Computed values

The band of the umbrella of CH3 bonded to Si (3 modes per cell) at the reacting site after the step O-H* + SiMe3(NMe2) → O-SiMe3* + HNMe2 on α-quartz SiO₂(101̄0) slab with vicinal silanols at 7.6 per nm² (cell covering 1.3 square nanometres) was studied in PBEsol (remark: such values missed their lab check in r2SCAN+rVV10; the product may have lower forms), where its intensity-weighted mean harmonic frequency equals 1213 cm⁻¹.